the 180° domain wall on (010) in polar orthorhombic (Pca21) HfO2, with the tetragonal pattern kept and the polar layers in register, strained across the polar axis by 0% along a and +3% along b / r2SCAN meta-GGA (remark: not checked against measurements; the functionals may have ended in unlike forms of the wall) / domain wall formation energy per unit area 274.5 mJ/m²